[ωB97M-V//ωB97X-D3(BJ)] gaseous Me2S2, name: dimethyl disulfide: contribution of sulfur 3p atomic orbitals to the molecular orbital holding the excess electron in the relaxed anion = 92 %, rms radius of the added electron's orbital at the anion equilibrium geometry = 2.1 angstrom
[ωB97M-V//ωB97X-D3(BJ)] gaseous SOBr2, name: thionyl bromide: contribution of sulfur 3p atomic orbitals to the molecular orbital holding the excess electron in the relaxed anion = 51 %, contribution of oxygen 2p atomic orbitals to the molecular orbital holding the excess electron in the relaxed anion = 28 %, contribution of bromine 4p atomic orbitals to the molecular orbital holding the excess electron in the relaxed anion = 19 %, rms radius of the added electron's orbital at the anion equilibrium geometry = 1.8 angstrom
[ωB97M-V//ωB97X-D3(BJ)] gaseous CrS2, name: chromium disulfide (remark: spin-contaminated): contribution of sulfur 3p atomic orbitals to the molecular orbital holding the excess electron in the relaxed anion = 92 %, contribution from outside the free atoms' occupied shells to the extra electron's orbital in the optimised anion = 5 %, rms radius of the added electron's orbital at the anion equilibrium geometry = 2.3 angstrom